Calculated properties

At the PBEsol level, CSi in P3m1 shows a ΔE relative to P63mc of 1.00 meV per atom. According to OFR2, Fe<sub>8</sub>Si in I4/mmm (without spin polarization) (remark: doubtful: it includes the strain energy of another functional's geometry) has an energy relative to the ferromagnetically initialized state of 59.21 meV per Fe atom. According to BEEF-vdW, AlCo<sub>2</sub>Ge in Fm-3m has a Debye temperature from elastic constants of 469.5 K. According to PBEsol, AgLaMgPb<sub>2</sub> in I-4m2 has a mean atomic volume of 26.3 A^3/atom.